formula; case; functional; remark; result
the B20 CoSi(001) / 4 atomic planes of bcc Ta(110) / B20 CoSi(001) junction; listed from the bottom up, matched at 5:12:5 surface cells, strained by up to 3.2%, each crystal's close-packed rows turned from the last one's by 8° then 8°; r²SCAN; "this method missed its lab check; an idealized interface"; work of adhesion (between the lower CoSi and the Ta) 3.92 J/m²
fcc Cu(111)/rocksalt ZrN(001)/fcc Cu(111) heterostructure with a ZrN thickness of 4 atomic planes; listed from the bottom up, matched at 15:8:15 surface cells, strained by up to 1.7%, close-packed rows parallel, the two leads aligned; PBEsol; "the same calculation in r2SCAN missed its lab check; an idealized interface"; adhesion energy W_ad between the bottom Cu and the ZrN film 1.65 J m⁻²